Calculated properties

| compound | case | functional | remark | transition-state energy relative to the adsorbed reactant [eV] | reverse reaction barrier with respect to separately adsorbed products [eV] |
|---|---|---|---|---|---|
| dissociation of adsorbed CH$_3$OH into adsorbed CH$_3$O and H on O-precovered Ir(111) (9.7 O atoms per nm²) | 1.03 nm² surface supercell | optB88-vdW//rev-vdW-DF2 | the same calculation in rev-vdW-DF2 missed its lab check on clean surfaces' barriers; the layer rearranges into a higher form than its reference, and a lower one may exist; the barrier may be too high, as the path starts above the reactants' lowest state; the search may have missed a lower arrangement of the layer | 1.41 | 0.34 |